Computed values

DFT-r2SCAN gives Ru1 Zn3 (space group I4/mmm) a modulus of elasticity in shear of 72 GPa and a modulus of elasticity in tension of 187 GPa.
DFT-r2SCAN predicts that B21 Ca4 Si3 (space group Cmmm) has a modulus of elasticity in shear of 79 GPa and a modulus of elasticity in tension of 197 GPa.
r2SCAN+rVV10 gives Al1 Hf4 N2 (space group Cmcm) a modulus of elasticity in shear of 108 GPa and a modulus of elasticity in tension of 273 GPa.
DFT-r2SCAN predicts that Pb4Al6O13 (space group I-43m) has a modulus of elasticity in shear of 23 GPa and a modulus of elasticity in tension of 63 GPa.